Simulation summary

1. [TiCl(OH)$_{4}$]⁻ + e⁻ ⇌ [TiCl(OH)$_{4}$]²⁻ (aq): ωB97M-V/C-PCM//B3LYP-D4 with no outer waters and a literature proton hydration energy (remark: the same calculation in ωB97M-V/SMD missed its lab check) standard potential E° vs. SHE -1.34 V
2. aqueous half-reaction [Ru(NH3)5(H2O)2]⁴⁺ + e⁻ ⇌ [Ru(NH3)5(H2O)]³⁺ + H2O: PBE0-D3(BJ)/SMD//B3LYP-D4 with 12 explicit outer waters (remark: the method's mean absolute error on like measurements is 0.19 V) standard potential E° vs. SHE 2.00 V
3. aqueous half-reaction [Ru(NH3)2(H2O)4]⁴⁺ + e⁻ ⇌ [Ru(NH3)2(H2O)4]³⁺: ωB97M-V/SMD//B3LYP-D4 with no outer waters and a literature proton hydration energy (remark: this method missed its lab check; the method's mean absolute error on like measurements is 0.49 V) standard potential E° vs. SHE 3.06 V
4. the aqueous half-reaction [Ce(C2H6O7P2)(H2O)7]²⁺ + e⁻ ⇌ [Ce(C2H6O7P2)(H2O)6]⁺ + H2O, ligand, in any protonation state: 1-hydroxyethane-1,1-diphosphonate: r2SCAN-D4/SMD//B3LYP-D4 with no outer waters and a literature proton hydration energy (remark: the same calculation in ωB97M-V/SMD missed its lab check; the method's mean absolute error on like measurements is 0.26 V; Ce's f orbital was held fixed, which can move it by several kJ/mol) standard potential E° vs. SHE 0.98 V